Computed values

RbK₂Br₃ [P1, no. 1]
functional: HSE06
mean distance from K to its 6 nearest neighbours: 3.377 Å

RbKScSbTe₄ [P2/m, no. 10]
functional: r²SCAN
mean distance from K to its 6 nearest neighbours: 3.627 Å
mean distance from Rb to its 6 nearest neighbours: 3.564 Å

Cs₃KRb₂S₆ [Imm2, no. 44]
functional: r²SCAN
mean distance from K to its 6 nearest neighbours: 3.354 Å

CsKCdPbO₄ [P2/m, no. 10]
functional: r²SCAN
mean distance from K to its 6 nearest neighbours: 2.953 Å
mean distance from Cs to its 6 nearest neighbours: 2.917 Å